Q: What does PBEsol on r2SCAN geometries give for Cr diffusing interstitially in Ti2AlC (space group P63/mmc) (remark: not checked against measurements)?
A: The migration barrier within the (001) plane is 0.28 eV, the upper bound on the 3D migration barrier is 4.48 eV and the solution energy at the highest saddle point, relative to bulk Cr is 2.64 eV.